Task: estimate the r²SCAN result for CaPt2In7 [I4/mmm].
Answer: bulk resistivity times mean free path along the axis where the product is largest 20.3 ×10⁻¹⁶ Ω m²

Q: What does r2SCAN+U give for Rb₃U₄O₁₂ [#166]?
A: The number of electrons in occupied 2p states per O atom is 4.6 and the occupied O 2p band center relative to the valence band maximum is -2.61 eV.

Task: estimate the r²SCAN result for La₅Mg₂₄ [#217].
Answer: compression modulus 35 GPa

Q: What does r²SCAN give for Ca₂YAg₃ [#123]?
A: The width of the hyperbolic frequency range is 0.00 eV and the average interband dielectric loss factor ε″ over the 800–2500 nm band is 25.

Q: What does r²SCAN give for CaIrAsO₆ [#163]?
A: The EFG V_zz (Ca) is -1.50 ×10²¹ V/m², the (V_xx − V_yy)/V_zz at the Ca site is 0.00, the abs(C_Q) for Ca is 1.48 MHz, the highest pure quadrupole resonance frequency of calcium is 0.318 MHz, the EFG V_zz (As) is 2.83 ×10²¹ V/m² and the (V_xx − V_yy)/V_zz at the As site is 0.00.

Task: estimate the r²SCAN result for Na₂Cu₂CrTe₄ [#12].
Answer: absolute local spin moment on Cr including SOC 3.22 Bohr magnetons

Task: estimate the r²SCAN result for V12CuAl3 [Pmmm].
Answer: first-neighbor distance r(V–V) 2.27 Å, nearest-neighbour bond length d(V–Cu) 2.64 Å and nearest-neighbour bond length d(V–Al) 2.65 Å

Q: What does r²SCAN give for Mg₅Zn₄Ga [#123]?
A: The number of electrons in occupied 3d states per Zn atom is 10, the E_F-referenced center of mass of the occupied Zn 3d partial DOS is -7.69 eV, the number of electrons in occupied 4s states per Ga atom is 1.6, the E_F-referenced center of mass of the occupied Ga 4s partial DOS is -6.14 eV, the number of electrons in occupied 4p states per Ga atom is 3.1 and the E_F-referenced center of mass of the occupied Ga 4p partial DOS is -3.12 eV.

Q: What does r²SCAN give for Pd₂CuZn₃Al₃ [#189]?
A: The nearest-neighbour bond length d(Cu–Zn) is 2.48 Å, the nearest-neighbour bond length d(Pd–Zn) is 2.60 Å and the nearest-neighbour bond length d(Cu–Al) is 2.67 Å.

Task: estimate the r2SCAN+rVV10 result for K₃PmSm₂Se₆ [#12].
Answer: hole effective mass along b 0.52 m₀, m_h* (∥ a) 0.53 m₀ and hole effective mass perpendicular to the ab plane 2.7 m₀

Q: What does r2SCAN+rVV10 give for CdAl₂I₈ [#12]?
A: The DOS effective mass m_d* of the conduction band is 1.4 m₀, the effective conduction band density of states (300 K) is 4.2e+19 cm⁻³, the energy offset of the second conduction band from the first is 0.58 eV, the effective mass of holes is 2.0 m₀, the density-of-states mass m_d* for holes is 3.6 m₀ and the hole effective density of states (Nv) at 300 K is 1.7e+20 cm⁻³.

Q: What does r²SCAN give for Sr₂AmSbO₆ [#14]?
A: The volume per atom is 14.7 A^3/atom.